Task: estimate the vdW-DF-C09 result for orthorhombic BaSrZrTiO6 (space group Pmm2) (-0.75% strain applied along the [001] axis).
Answer: computed minimum direct band gap 2.463 eV

Q: What does PBE give for tetragonal tantalum pentoxide (space group I4/mmm) (P = 1.5 GPa) (remark: doubtful)?
A: The hole effective mass (harmonic mean over directions) is 1.534 m₀.

Q: What does PBE+U give for cubic Fe6InO8 (space group Fm-3m)?
A: The magnetization M is 1.53 μB/atom.

Q: What does PBEsol give for tetragonal CsP4F13 (space group I-4) (keeping the CsAs4F13 lattice)?
A: The lowest zone-center optical phonon frequency (negative if imaginary) is 38.90 cm⁻¹, the ε∞ (isotropic average) is 2.191, the long-wavelength index of refraction (isotropic average) is 1.480 and the birefringence n∥ − n⊥ relative to the optic axis is 0.030.

Task: estimate the PBE+U result for rhombohedral Ba4VOs2O12 (space group R-3m).
Answer: formation energy per atom -2.49 eV per atom

Q: What does PBEsol give for L12 Au3Ni (space group Pm-3m) (P = 4 GPa)?
A: The lowest zone-center optical phonon frequency (negative if imaginary) is 96.89 cm⁻¹.

Task: estimate the PBE result for monoclinic Co2CuAl3 (space group C2/m) ((001) biaxial strain, ε = -3.6%).
Answer: magnetization M 0.16 μB/atom

Q: What does rev-vdW-DF2 give for trigonal ZrSnSSe3 (space group P3m1) ((0001) biaxial strain, ε = +2.4%)?
A: The effective mass of electrons is 0.44 m₀.